formula & space group & functional & result \\
\hline
SrCaCrF7 & Pnma & hybrid DFT (HSE06) & maximum absolute site-projected moment within Cr spheres 2.40 μ_B \\
Bi$_2$NiSnO$_6$ & P2$_1$/c, no. 14 & hybrid DFT (HSE06) & maximum absolute site-projected moment within Ni spheres 1.73 μ_B \\
Sr$_4$FeOsO$_8$ & Cmmm, no. 65 & hybrid DFT (HSE06) & maximum absolute site-projected moment within Fe spheres 3.98 μ_B; maximum absolute site-projected moment within Os spheres 1.36 μ_B; maximum absolute site-projected moment within O spheres 0.19 μ_B \\
LiMgIrO$_4$ & Imma, no. 74 & hybrid DFT (HSE06) & maximum absolute site-projected moment within Ir spheres 0.88 μ_B; maximum absolute site-projected moment within O spheres 0.25 μ_B \\